{"formula": "Al2SeSTe", "sg": "Cc", "xc": "PBEsol", "median of the optical transition energies [eV]": 5.214}
{"formula": "Ti3Ru", "sg": "P4/mmm", "case": "(110) surface, 6.4 Å film", "xc": "r²SCAN", "near-Fermi-level density of states (DOS, window half-width ≈ 0.2 eV) [states/eV per atom]": 1.032}
{"formula": "SrMg5Bi4", "sg": "P-3m1", "case": "K substituting for Sr, 1 in 4", "xc": "r²SCAN", "theoretical largest spacing between adjacent energy levels near the Fermi level [eV]": 0.587, "theoretical energy gap between occupied and unoccupied states [eV]": 0.000}
{"formula": "NiZnGeO4", "sg": "Cmcm", "case": "F substitutional on O (2-fold site), 1 in 16", "xc": "r²SCAN", "remark": "not the ground state; doubtful: the moment doesn't fit the electron count, so bands are partly filled on this k-mesh", "cell spin magnetic moment [μ_B]": 7.468, "maximum atom-resolved spin moment [μ_B]": 1.673}
{"formula": "GeHfO3", "sg": "R3m", "case": "Ag substituting for Ge, 1 in 7", "xc": "r²SCAN", "theoretical largest spacing between adjacent energy levels near the Fermi level [eV]": 3.384, "theoretical energy gap between occupied and unoccupied states [eV]": 0.000}
{"formula": "Fe3Co4", "case": "(001) slab, about 10 Å thick ({100} on the underlying cubic axes)", "xc": "LDA", "theoretical band gap [eV]": 0.0}
{"formula": "Zr3TiIn3Se8", "sg": "R-3m", "xc": "MVS", "near-Fermi-level density of states (DOS, window half-width ≈ 0.4 eV) [states/eV per atom]": 0.580}
{"formula": "HgZn2S2Se", "sg": "P3m1", "case": "Au substituting for Hg, 1 in 4", "xc": "PBEsol+D3(BJ)", "remark": "doubtful: it includes the strain energy of another functional's geometry", "substitutional energy [eV]": 1.1}